DFT results

Formula, System, Theory, Remark, ΔE_rxn (adsorbed products) [eV], "Overall reaction energy to the desorbed, non-interacting products [eV]", E_des of the gaseous product [eV]
amorphous HfO2 with 6.7 OH per nm², "reaction C8H11O3Si* + H* → C8H12O3Si at a full inhibitor layer of trimethoxy(phenyl)silane (bound by SiPh(OMe)3 + H* → SiC8H11O2* + CH4O; 2.5 per nm²), 1.19 nm² cell", r²SCAN+rVV10, this method missed its lab check on layers' densities and losses; one patch of a glass that a learned potential made, 0.81, 2.20, 1.39